Simulation summary

1. CdWSe4 (space group P2/c): DFT (PBEsol) E_f -0.19 eV atom⁻¹
2. Cu6Si (space group R-3m): HSE06 hybrid DFT E_f -0.02 eV atom⁻¹